First-principles data

* Mg₂Cu₃Zn (space group R-3m), spin-orbit: if heavy: phonons alone in r2SCAN, at 300 K phonon-limited resistivity at 300 K 4.90 μΩ cm, mean free path of electrons at 300 K in r2SCAN, with any correction for spin-orbit coupling 19.1 nm